DFT results

Compound, Symmetry, Theory, Result
La₂Cu₃Si₃, Amm2, r2SCAN, absorption of a small sphere in water (400 to 700 nm) 15 μm²/μm³; absorption of a small sphere in water (700 to 1350 nm) 6.3 μm²/μm³
Ti₆Ni₂N, C2/m, r2SCAN, elastic constant (C11) 242 GPa; elastic constant (C12) 103 GPa; elastic constant (C13) 123 GPa; elastic constant (C22) 269 GPa; elastic constant (C23) 112 GPa; elastic constant (C33) 228 GPa